Calculated properties

Calculations on Zn2Si2AsP3 in C2 with GW (G0W0 from r2SCAN) yield a calculated band-gap energy of 2.04 eV.